Calculated properties

EAM (force field) predicts that the Co$_2$Ag$_3$Cu (11$\bar{2}$0) surface [P3m1] (slab thickness = 8.1 Å) has a surface energy of 1.2 J/m2.
TASK predicts that the TiTaPtAl$_3$ (010) surface [Amm2] (slab thickness = 11.6 Å) has a work function of 4.0 eV.
SCAN predicts that the (100) surface of KHBr2 [I4/mcm] (10.9 Å film) has a computed smallest direct gap of 5.203 eV.
r²SCAN predicts that a neutral vacant Hf site (14-fold site) in Hf$_3$Co [Cmcm] (supercell of 24 atoms) has a density of states within about 0.4 eV of the Fermi level of 1.080 states/eV per atom.
PBEsol gives vanadium-site Mn in HfTi$_3$VN$_5$ [R3m] (site fraction 1/4) a density of states within about 0.4 eV of the Fermi level of 0.446 states/eV per atom, a spin polarisation near the Fermi level of 6.20 %, a net spin moment of the cell of 3.362 μB and a largest spin moment on one atom of 2.240 μB.
optB88-vdW predicts that the (0001) face of Pt2AuTe3 [P-3m1] (10.2 Å film) (remark: doubtful: it includes the strain energy of another functional's geometry) has a surface energy of 0.4 J/m2.
HSEsol gives the (100) face of Ag2CuSnSe4 [I-4] (14.7 Å film) a computed band gap of 0.0 eV.
r²SCAN gives a neutral Rh-on-S antisite in Rh3InPbS2 [R-3m] (28-atom cell) a density of states within about 0.4 eV of the Fermi level of 0.382 states/eV per atom.
r²SCAN gives the MgRhNiIn (110) surface [F$\bar{4}$3m] (slab thickness = 4.4 Å) a surface energy of 1.3 J/m2.
HSE06 predicts that Ni-site Co (next to 3 Ga, 1 La, 3 Ni and 3 Y) in LaYNi$_4$Ga$_2$ [P$\bar{6}$m2] (site fraction 1/16) has a density of states within about 0.4 eV of the Fermi level of 0.457 states/eV per atom.
r²SCAN+rVV10 predicts that a neutral Se-on-Pt antisite defect (next to 6 S) in PtSSe [P3m1] (supercell of 36 atoms) has a density of states within about 0.4 eV of the Fermi level of 0.109 states/eV per atom.
mBEEF predicts that V_Rb^0 in RbK2Ag3Sb2 [R-3m] (32-atom cell) has a computed widest gap near the Fermi level of 1.544 eV and a computed gap between filled and empty levels of 0.000 eV.
r²SCAN+SOC predicts that Ag-site Cd in AgAl$_6$ [R$\bar{3}$m] (site fraction 1/4) has a substitution energy of 0.4 eV.
PET-OMat-S (machine-learned potential) predicts that the (11-20) surface of IrRh2Ni2Al5 [R3m] (8.3 Å film) has a surface energy of 1.6 J/m2.
HSE06 predicts that a neutral H interstitial in La2Pt2Au [P4/mbm] (30-atom cell) has a density of states within about 0.4 eV of the Fermi level of 0.423 states/eV per atom.
PBEsol gives As-site Ga (site 2 of 2) in Sc$_8$As$_3$Se$_4$ [C2/m] (site fraction 1/6) a substitution energy of 2.0 eV.
PET-OMat-S (machine-learned potential) predicts that Sb substituting for Ag in Ti2Ag [I4/mmm] (1 in 9) has a substitution energy of -0.8 eV.
vdW-DF-C09 gives the (100) surface of Rh3Pt [I4/mmm] (7.6 Å film) (remark: doubtful: it includes the strain energy of another functional's geometry) a surface energy of 3.0 J/m2.
LDA predicts that Ag$_2$In$_4$BiSbTe$_4$ [C222] has a shear modulus (Hill average) of 16.42 GPa, a Young's modulus (Hill average) of 44.06 GPa, a highest zone-centre vibration of the computed cell of 179.4 cm⁻¹, a Poisson's ratio (Hill average) of 0.342, a longitudinal speed of sound in a polycrystal of 3.300 km/s and a transverse speed of sound in a polycrystal of 1.617 km/s.
r²SCAN+D4 predicts that Li$_4$CuNBr$_2$ [Immm] has an energy of formation of -1.1 eV/atom.
HSE12s gives a neutral Nb-on-Al antisite defect in AlNbO$_4$ [C2/c] (supercell of 24 atoms) (remark: doubtful: a hybrid seldom loses a moment, so this one has probably kept a false state from its start) a computed widest gap near the Fermi level of 3.139 eV, a computed gap between filled and empty levels of 0.764 eV, a net spin moment of the cell of 0.000 μB and a largest spin moment on one atom of 0.709 μB.
PBEsol predicts that Nb-site Al in A15 Nb$_3$Pt (site fraction 1/24) has a substitution energy of -0.4 eV.
r²SCAN predicts that the (010) surface of K2Sn3Te5 [C2/m] (9.0 Å film) has an ionization energy of 4.6 eV.
HSE12 predicts that Ti$_2$Si$_2$MoC$_5$ [R3m] has a density of states within about 0.4 eV of the Fermi level of 0.223 states/eV per atom.